Simulation summary

Ag2ZrSe2S in C2/m; DFT (r2SCAN); effective electron mass in the b direction: 0.78 m_0; effective mass of electrons at an angle of 2° to [101]: 2.8 m_0; electron effective mass along a direction 22° from the reciprocal axis c*: 9.3 m_0
CsKGeBr4 in I4mm; r2SCAN+rVV10; electron effective mass in the ab plane: 0.17 m_0; c-axis electron effective mass: 10 m_0
LaUO2(CN2) in Cm; DFT (r2SCAN); m_e*[100]: 1.1 m_0; effective electron mass in the b direction: 1.6 m_0; conduction-band effective mass normal to the (001) plane: 37 m_0
Rb2PaI4Cl2 in C2/m; r2SCAN+rVV10; effective electron mass in the b direction: 3.0 m_0; electron effective mass along a direction 6° from [100]: 35 m_0
K2TbYSe4 in P2/m; r2SCAN+rVV10; effective electron mass in the b direction: 0.47 m_0; electron effective mass along a direction 2° from [100]: 0.48 m_0; electron effective mass along a direction 2° from the reciprocal axis c*: 0.73 m_0
C36H36Fe2O2S2Sn in P1; r2SCAN+rVV10; electron effective mass m_e* (13° off the b-axis): 7.1 m_0; electron effective mass along a direction 16° from [100]: 20 m_0
Mg4Mn5Te3O18 in C2/c; r2SCAN+U; effective electron mass in the b direction: 0.38 m_0; electron effective mass along a direction 11° from the reciprocal axis c*: 0.41 m_0; electron effective mass along a direction 11° from [100]: 0.42 m_0
BaVS3 in Cmc21; DFT (r2SCAN); effective electron mass in the b direction: 2.3 m_0; m_e*[100]: 6.0 m_0; c-axis electron effective mass: 7.8 m_0
Mg4MnO5 in C2/m; r2SCAN+U; effective mass of electrons at an angle of 14° to [10−1]: 0.36 m_0; effective electron mass m*_e (⊥ to that direction): 0.37 m_0
Sr6Y2Ga4O15 in C2; DFT (r2SCAN); electron effective mass along a direction 4° from the reciprocal axis c*: 0.42 m_0; effective electron mass in the b direction: 0.43 m_0; electron effective mass along a direction 4° from [100]: 0.45 m_0
KAsO3 in P-1; DFT (r2SCAN); effective mass of electrons at an angle of 26° to [1−10]: 0.60 m_0; electron effective mass at 13° from the c axis: 0.61 m_0; effective mass of electrons at an angle of 18° to [110]: 0.73 m_0
LaH2I in R-3m; r2SCAN+rVV10; electron effective mass in the ab plane: 1.5 m_0; c-axis electron effective mass: 6.4 m_0